## amorphous indium zinc oxide with an atomic In:Zn ratio of 1:1, O atom (bonded to 2 In and 2 Zn; 2.85 Å from the defect) at an O vacancy with one H 4.6 Å away (charge -1; as H on metal; the missing O was bonded to 3 In and 1 Zn; the metals nearest to the vacant site are In at 1.7 Å, In at 2.3 Å, In at 2.5 Å, In at 2.5 Å and Zn at 3.5 Å)
DFT (r2SCAN) results
remark: not checked against measurements; a learned potential made the glass; it may ionize in a larger cell; metals trap two of the electrons, and in HSE06 such forms are almost never as stable as charge +1; without the cell's charged background, about 0.2 eV higher per unit of positive charge; with the core hole its sign may differ
O 1s binding energy shift in the initial-state approximation, relative to the O mean in the pristine film: 0.00 eV
change in the atom's initial-state O 1s binding energy on introducing the defect: 0.15 eV

## In-Ga-Zn oxide (amorphous, 3:2:1 metal atomic ratio), O atom (bonded to 3 In; 3.87 Å from the defect) at interstitial H (charge -1; as H on metal; nearest metals Zn at 1.7 Å, Zn at 1.8 Å, Ga at 3.1 Å, Zn at 3.1 Å and Ga at 3.2 Å)
DFT (r2SCAN) results
remark: not checked against measurements; a learned potential made the glass; usually not the lowest form at this charge; without the cell's charged background, about 0.2 eV higher per unit of positive charge; with the core hole its sign may differ
O 1s binding energy shift in the initial-state approximation, relative to the O mean in the pristine film: -0.46 eV
change in the atom's initial-state O 1s binding energy on introducing the defect: -0.37 eV

## amorphous In-Ga oxide (In:Ga = 1:2), O atom (bonded to 1 In and 2 Ga; 2.69 Å from the defect) at interstitial H (charge -1; as H on metal; nearest metals In at 1.8 Å, Ga at 1.9 Å, Ga at 2.6 Å, In at 2.7 Å and Ga at 3.2 Å)
DFT (r2SCAN) results
remark: not checked against measurements; a learned potential made the glass; usually not the lowest form at this charge; without the cell's charged background, about 0.2 eV higher per unit of positive charge; with the core hole its sign may differ
O 1s binding energy shift in the initial-state approximation, relative to the O mean in the pristine film: -0.14 eV
change in the atom's initial-state O 1s binding energy on introducing the defect: -0.47 eV

## In-Ga-Zn oxide (amorphous, 2:3:1 metal atomic ratio), O atom (bonded to 1 In and 2 Ga; 3.97 Å from the defect) at an O vacancy holding two H (charge +2; as one H on metal and a hydroxyl; the missing O was bonded to 1 In and 2 Ga; nearest metals Ga at 1.9 Å, In at 1.9 Å, Ga at 3.1 Å, Ga at 3.2 Å and Ga at 3.6 Å)
DFT (r2SCAN) results
remark: not checked against measurements; a learned potential made the glass; includes a lasting rearrangement of the glass; without the cell's charged background, about 0.2 eV higher per unit of positive charge; with the core hole its sign may differ
O 1s binding energy shift in the initial-state approximation, relative to the O mean in the pristine film: -0.20 eV
change in the atom's initial-state O 1s binding energy on introducing the defect: -0.42 eV

## amorphous In-Ga-Zn oxide (In:Ga:Zn = 1:2:1), O atom (bonded to 1 In, 1 Ga and 1 Zn; 3.04 Å from the defect) at an O vacancy holding two H (charge +2; as one H on metal and a hydroxyl; the missing O was bonded to 1 In, 1 Ga and 1 Zn; nearest metals Zn at 1.9 Å, Ga at 2.1 Å, In at 2.9 Å, Ga at 3.3 Å and Ga at 3.3 Å)
DFT (r2SCAN) results
remark: not checked against measurements; a learned potential made the glass; without the cell's charged background, about 0.2 eV higher per unit of positive charge; with the core hole its sign may differ
O 1s binding energy shift in the initial-state approximation, relative to the O mean in the pristine film: 0.59 eV
change in the atom's initial-state O 1s binding energy on introducing the defect: 0.35 eV

## In-Ga-Zn oxide (amorphous, 1:4:1 metal atomic ratio), O atom (bonded to 1 In, 1 Ga and 2 Zn; 2.92 Å from the defect) at an O vacancy holding two H (charge +2; as one H on metal and a hydroxyl; the missing O was bonded to 1 In, 1 Ga and 1 Zn; nearest metals Ga at 2.1 Å, Zn at 2.2 Å, In at 2.7 Å, Ga at 2.8 Å and Zn at 3.1 Å)
DFT (r2SCAN) results
remark: not checked against measurements; a learned potential made the glass; without the cell's charged background, about 0.2 eV higher per unit of positive charge; with the core hole its sign may differ
O 1s binding energy shift in the initial-state approximation, relative to the O mean in the pristine film: 0.11 eV
change in the atom's initial-state O 1s binding energy on introducing the defect: 0.12 eV

## amorphous Ga-Zn oxide (Ga:Zn = 5:1), O atom (bonded to 2 Ga and 1 Zn; 3.23 Å from the defect) at interstitial H (charge -1; as H on metal; nearest metals Ga at 1.5 Å, Ga at 2.7 Å, Ga at 2.8 Å, Ga at 3.2 Å and Zn at 3.4 Å)
DFT (r2SCAN) results
remark: not checked against measurements; a learned potential made the glass; usually not the lowest form at this charge; without the cell's charged background, about 0.2 eV higher per unit of positive charge; with the core hole its sign may differ
O 1s binding energy shift in the initial-state approximation, relative to the O mean in the pristine film: -0.37 eV
change in the atom's initial-state O 1s binding energy on introducing the defect: 0.12 eV

## In-Ga-Zn oxide (amorphous, 2:1:3 metal atomic ratio), O atom (bonded to 3 In and 1 Zn; 3.41 Å from the defect) at interstitial H (charge -1; as a hydroxyl; nearest metals In at 2.3 Å, In at 2.5 Å, Zn at 2.5 Å, Zn at 2.6 Å and Zn at 2.7 Å)
DFT (r2SCAN) results
remark: not checked against measurements; a learned potential made the glass; metals trap two of the electrons, and in HSE06 such forms are almost never as stable as charge +1; without the cell's charged background, about 0.2 eV higher per unit of positive charge; with the core hole its sign may differ
O 1s binding energy shift in the initial-state approximation, relative to the O mean in the pristine film: -0.26 eV
change in the atom's initial-state O 1s binding energy on introducing the defect: 0.07 eV

## amorphous indium gallium oxide with an atomic In:Ga ratio of 2:1, O atom (bonded to 3 In and 1 Ga; 3.71 Å from the defect) at an O vacancy holding one H (charge -1; as H on metal; the missing O was bonded to 1 In and 2 Ga; nearest metals Ga at 1.7 Å, Ga at 1.9 Å, In at 1.9 Å, In at 3.2 Å and In at 3.3 Å)
DFT (r2SCAN) results
remark: not checked against measurements; a learned potential made the glass; it may ionize in a larger cell; metals trap two of the electrons, and in HSE06 such forms are almost never as stable as charge +1; without the cell's charged background, about 0.2 eV higher per unit of positive charge; with the core hole its sign may differ
O 1s binding energy shift in the initial-state approximation, relative to the O mean in the pristine film: -0.29 eV
change in the atom's initial-state O 1s binding energy on introducing the defect: 0.12 eV

## amorphous In-Zn oxide (In:Zn = 1:5), O atom (bonded to 1 In and 2 Zn; 2.81 Å from the defect) at an O vacancy (charge 0; the missing O was bonded to 1 In and 3 Zn; nearest metals Zn at 1.7 Å, Zn at 1.7 Å, Zn at 1.7 Å, In at 2.5 Å and In at 3.4 Å)
DFT (r2SCAN) results
remark: not checked against measurements; a learned potential made the glass; with the core hole its sign may differ
O 1s binding energy shift in the initial-state approximation, relative to the O mean in the pristine film: -0.27 eV
change in the atom's initial-state O 1s binding energy on introducing the defect: -0.03 eV

## amorphous gallium zinc oxide with an atomic Ga:Zn ratio of 1:2, O atom (bonded to 1 Ga and 2 Zn; 3.66 Å from the defect) at an O vacancy (charge 0; the missing O was bonded to 1 Ga and 3 Zn; nearest metals Zn at 1.5 Å, Ga at 1.7 Å, Zn at 2.2 Å, Zn at 2.2 Å and Zn at 3.3 Å)
DFT (r2SCAN) results
remark: not checked against measurements; a learned potential made the glass; with the core hole its sign may differ
O 1s binding energy shift in the initial-state approximation, relative to the O mean in the pristine film: -0.29 eV
change in the atom's initial-state O 1s binding energy on introducing the defect: 0.12 eV

## amorphous indium zinc oxide with an atomic In:Zn ratio of 1:2, O atom (bonded to 2 In and 2 Zn; 3.39 Å from the defect) at an O vacancy (charge 0; the missing O was bonded to 2 In and 1 Zn; nearest metals In at 1.6 Å, Zn at 1.6 Å, In at 2.1 Å, Zn at 2.9 Å and Zn at 3.2 Å)
DFT (r2SCAN) results
remark: not checked against measurements; a learned potential made the glass; with the core hole its sign may differ
O 1s binding energy shift in the initial-state approximation, relative to the O mean in the pristine film: 0.24 eV
change in the atom's initial-state O 1s binding energy on introducing the defect: 0.00 eV